Ca₄Ag₂ZnGa (R3̄m, rhombohedral) / DFT-r2SCAN / interband part of Im ε(ω) at a photon energy of 0.5 eV 124 / interband part of Im ε(ω) at a photon energy of 0.75 eV 26 / interband part of Im ε(ω) at a photon energy of 1 eV 9.3 / interband part of Im ε(ω) at a photon energy of 1.25 eV 5.4 / interband part of Im ε(ω) at a photon energy of 1.5 eV 4.1 / interband part of Im ε(ω) at a photon energy of 2 eV 3.6
TiTaCo₂ (P4/mmm, tetragonal) / DFT-r2SCAN / interband part of Im ε(ω) at a photon energy of 0.5 eV 35 / interband part of Im ε(ω) at a photon energy of 0.75 eV 34 / interband part of Im ε(ω) at a photon energy of 1 eV 24 / interband part of Im ε(ω) at a photon energy of 1.25 eV 18 / interband part of Im ε(ω) at a photon energy of 1.5 eV 17 / interband part of Im ε(ω) at a photon energy of 2 eV 19
Sr₂PdSi (R3m, rhombohedral) / r2SCAN+rVV10 / interband part of Im ε(ω) at a photon energy of 0.5 eV 52 / interband part of Im ε(ω) at a photon energy of 0.75 eV 40 / interband part of Im ε(ω) at a photon energy of 1 eV 25 / interband part of Im ε(ω) at a photon energy of 1.25 eV 15 / interband part of Im ε(ω) at a photon energy of 1.5 eV 13 / interband part of Im ε(ω) at a photon energy of 2 eV 5.3
YRuSb2 (P4/nmm) / DFT-r2SCAN / interband part of Im ε(ω) at a photon energy of 3 eV 9.2 / interband part of Im ε(ω) at a photon energy of 5 eV 8.6